Cu (Fm-3m), Al-F pair (Al on Cu's site and F on Cu's site), 108-site supercell, 1.80 Å apart, on lattice sites 2.53 Å apart, sharing 4 host neighbours
functional: r2SCAN
V<sub>rel</sub>(pair) − ΣV_rel(isolated defects): 1.7 Å^3
maximum host-atom displacement: 0.13 Å
q<sub>Bader</sub>(Al): 1.90 e
d<sub>min</sub>(Al-Cu): 2.51 Å
offset Δr(Al) from the lattice site: 0.04 Å
q<sub>Bader</sub>(F): -0.88 e